compound & system & theory & remark & result \\
\hline
cubic diamond (C) & Zn_C defect, neutral, 2 unpaired electrons, 1e20 defects/cm³, 300 K, relaxation-time approximation & PBEsol (partly with r2SCAN force constants) + T-matrix and Boltzmann transport & the same calculation in r2SCAN missed its lab check; leaves out scattering by the defect's spin or reorientation; rough, as its spin state depends on the k-points & frequency up to which the spectral thermal conductivity integrates to 50% of κ_lat 17 THz; phonon MFP Λ at κ_cum/κ_L = 50% 63 nm \\
one Si atom on free-standing monolayer h-BN with a divacancy & - & RPBE-D3(0) on r2SCAN+rVV10 geometries & barely checked against measurements; bonds of the sheet break open & energy of the deepest site relative to adsorption on the pristine sheet -7.64 eV \\
beta-Ga2O3 & V_O–N_O complex, on the O site with 4 Ga neighbours at a mean 2.01 Å and the O site with 3 Ga neighbours at a mean 1.87 Å, net spin 0 μB at charge +3 and 1 μB at charge +2 & HISS & a lower electronic state was found; the pair isn't bound at some charges; from an extrapolated curve; such barriers missed their lab check, and real ones can be far lower & electron capture barrier E_b (classical, CCD, initial charge state q = +3) 0.03 eV; electron capture barrier from Marcus theory (initial charge state +3) 0.01 eV \\
reaction Ni(CH3CH(CH2)CH3)Cl* → NiCl* + CH3CH(CH2)CH3* on Al-terminated Ni2Al3(10-11) & - & harmonic transition-state theory on r2SCAN+rVV10//rev-vdW-DF2 & the same calculation in rev-vdW-DF2 missed its lab check on barriers & log10 of the forward rate constant in s⁻¹ at 200 °C 10.3; log10 of the forward rate constant in s⁻¹ at 300 °C 10.7; log10 of the forward rate constant in s⁻¹ at 400 °C 11.0; log10 k_b (s⁻¹ per site, unit coverages) at 300 °C 8.6 \\